Calculations on NbW in Cmmm with MACE-MPA-0 (machine-learned potential) yield an atomic volume of 17 Å3/atom.

With DFT-PBEsol, we obtain for body-centered cubic molybdenum (under biaxial strain of +1.6% in the (001) plane) a theoretical E_gap of 0.0 eV. As measured, unstrained Mo (Im-3m) has a band gap of 0 eV (a metal, no gap).

Calculations on FeS3SeW in P3m1 with DFT (LDA) yield a density of states N(E) averaged over approximately EF ± 0.2 eV of 0.527 states/eV per atom, a DOS spin polarization near EF of -42.01 % and a highest spin moment of any atom of 1.456 Bohr magnetons.

Calculations on CaMg2Bi2 in P-3m1 (+1% uniaxial strain along [1-100]) with DFT-PBEsol yield a theoretical minimum direct band gap of 0.452 eV.

With DFT-PBEsol, we obtain for cinnabar mercuric telluride in P3_121 an a of 4.517 Å, a unit-cell parameter c of 10.17 Å, a calculated density of 9.102 g/cm^3, a ⟨dNN⟩ of 2.743 Å, a shortest bond length from Hg to its first coordination sphere of 2.743 Å and a maximum first-shell Hg–neighbour separation r_max of 3.092 Å. Measurements on HgTe (sphalerite, F-43m) find a density of 8.0855 g/cm³ (298 K, X-ray density).

Calculations on InW3 in Fm-3m with PET-MAD-S 1.6 (machine-learned potential) (remark: without LO-TO splitting) yield a top zone-centre optical mode of 195 1/cm.

Calculations on NbS8W3 in Cm (uniaxial strain ∥ [010]: -2%) with DFT (LDA) yield a density of states N(E) averaged over approximately EF ± 0.4 eV of 0.314 states/eV per atom.

Calculations on PbZn3Se2Te2 in Pm with SevenNet-l3i5 (machine-learned potential) yield an atomic volume of 30 Å3/atom.

Calculations on an isolated sheet of GeSSe with DFT-PBEsol (remark: doubtful) yield an electron affinity of 5.9 eV.

With PET-OMat-S (machine-learned potential), we obtain for C2GeSn3 in Pm a ΔEf of 0.7 eV per atom.

With PBE+D3(BJ), we obtain for nickel(II) bromide (NiBr2) in R-3m (under biaxial strain of +1.6% in the (0001) plane) a lattice strain Δd/d0 of the (0001) planes of -1.022 %.

With PBE+SOC, we obtain for As2Hg3Mg3P in P-6 (remark: doubtful) a density of states N(E) averaged over approximately EF ± 0.2 eV of 0.273 states/eV per atom.